Simulation summary

With SOGGA, we obtain for Fe6BSi2 (P-62m) a calculated bandgap energy of 0.00 eV.